Computed values

| Formula | Symmetry | Functional | Remark | Formation enthalpy [eV per atom] |
|---|---|---|---|---|
| TiNbCN | Cm | DFT (r2SCAN) | - | -1.27 |
| O8 Ru3 Ti1 | No. 10 | DFT (PBE) | doubtful: it includes the strain energy of another functional's geometry | -1.46 |